First-principles data

N on O's site in amorphous Ga-Zn oxide (Ga:Zn = 2:1), at an O site originally bonded to Ga at 1.84 Å, Ga at 1.86 Å, Ga at 1.87 Å by hybrid DFT (HSE06) (remark: a learned potential made the glass; not checked against measurements, and a related check on crystals missed; the RPA puts such levels lower in energy; one site in one model) → (+1/-1) thermodynamic transition level below the conduction band edge 1.59 eV
aqueous reaction of [B(OH)3-F]⁻ with OH⁻ that breaks the B–F bond, dissociative route in 1 M etchant with 3 extra explicit solvent waters by PBE0-D3(BJ)/SMD//B3LYP-D4 (remark: this method missed its lab check; continuum solvation is poor at so high a charge) → free energy of activation ΔG_act (25 °C, max. rise from reactants or any prior minimum) 56.2 kJ mol⁻¹, log10 of the reaction rate per bond in 1/s from the Eyring equation at 25 °C with 1 M etchant 2.9
electron-impact ion-pair formation from gas-phase SeO2(OH) yielding SeO2⁺ and OH⁻ by CCSD(T)//ωB97X-D3(BJ) (remark: not checked against measurements) → minimum energy thermochemically required for the reaction at 0 K 10.89 eV
wurtzite AlN in P6_3mc, interstitial O (O(i)) diffusion, path: the lowest for long-range travel, charge 0 by DFT-PBEsol (remark: not checked against measurements) → lowest eigenvalue of the saddle-point elastic dipole tensor relative to the orientation-averaged ground state (positive for lattice expansion) -4.7 eV, middle eigenvalue of ΔP = P_saddle − ⟨P_ground state⟩, with ⟨ ⟩ the average over orientations (positive for lattice expansion) 1.6 eV, largest principal value of the saddle-point elastic dipole tensor relative to the orientationally averaged ground-state dipole tensor (positive for lattice expansion) 7.9 eV
beta-Si3N4 in P6_3/m, C-P pair (C(Si)–P(Si)), charge -3, C1 symmetry, atom: the defect's C, with 2 N, 1 P and 1 Si as neighbours by DFT (r2SCAN) (remark: the defect has a further local mode, which wasn't calculated; further local modes may be missing) → largest principal self-force constant with all other atoms frozen 33.1 eV/Å², intermediate principal value of the onsite force-constant tensor Φii (all other atoms clamped) 26.9 eV/Å², on-site force constant along the softest direction (all other atoms fixed) 20.6 eV/Å²
MoSi2 in I4/mmm, free-standing (110) slab, 0.23 nm thick,, number of atomic layers N = 1 by PBEsol on rescaled r²SCAN geometries → largest local magnetic moment on any atom 1.63 μ_B, minimum atomic magnetic moment m_min (negative when opposite to the largest moment) -0.03 μ_B, net magnetic moment per 3-atom cell (sum of atomic moments) 1.57 μ_B
Mo(allyl)(g) → Mo(g) + allyl(g) by r²SCAN-D4//ωB97X-D3(BJ) (remark: not checked against measurements) → bond dissociation energy at 0 K 1.58 eV
amorphous Al2O3 with 7.2 OH per nm², inhibitor layer of pyridine (bound by pyridine → pyridine*), 1.11 nm² cell by rev-vdW-DF2//r²SCAN+rVV10 (remark: r2SCAN+rVV10 missed its lab check on layers' densities and losses; one more molecule would fit; one patch of a glass that a learned potential made; the slab has a lower form) → stepwise reaction energy per added molecule for a coverage increase from 0 to 0.9 molecules/nm² -1.35 eV, stepwise reaction energy per added molecule for a coverage increase from 0.9 to 1.8 molecules/nm² -0.73 eV
unsupported (110) nanosheet comprising 4 cationic layers of orthorhombic Pca21-ZrO2, polar axis: c, adsorbates: none by one-shot HSE06 on r²SCAN+rVV10 orbitals and geometries (remark: this method missed its lab check; the k-mesh can miss a band edge) → IE from the bulk valence band edge (two-face mean) 6.88 eV
polar orthorhombic (Pca21) ZrO2 with Sb on 12.5% of the cation sites and compensating vacancies on 3.12% of the O sites, σ = 0, Zr28Sb4O62 SQS (one configuration), homogeneous P reversal through Pbcm, O anions traversing the metal planes by r²SCAN+rVV10 (remark: not checked against measurements) → energy barrier to polarisation reversal, ΔEb 158.4 meV per formula unit, energy of the switched state referenced to the as-built state, dopants staying on the same sites 30.9 meV per formula unit, Ps = ΔP/2 along the c axis 75.2 μC cm⁻²
gas-phase reaction Hf(CH3)2Cp2 + Si(O)(OSiH3)3 → Hf(CH2)(CH3)Cp2 + Si(OH)(OSiH3)3, second reactant: a molecular model of a non-bridging oxygen, which is an Si-O radical; surface modeled: silica by PBE0-D3(BJ)//ωB97X-D3(BJ) (remark: not checked against measurements) → 298 K reaction enthalpy -100.9 kJ mol⁻¹
reaction NH* + O* → OH* + N* on Si-terminated ZrSi2(021) (axes c < a < b) by harmonic transition-state theory on rev-vdW-DF2 (remark: this method missed its lab check on barriers) → log₁₀(k1/s⁻¹), forward step, per site with θ = 1 for each adsorbed reactant, T = 200 °C 1.3, log₁₀(k1/s⁻¹), forward step, per site with θ = 1 for each adsorbed reactant, T = 300 °C 3.3, log₁₀(k1/s⁻¹), forward step, per site with θ = 1 for each adsorbed reactant, T = 400 °C 4.8, lg(k_rev/s⁻¹) at 300 °C, site-normalised, unit coverages 8.9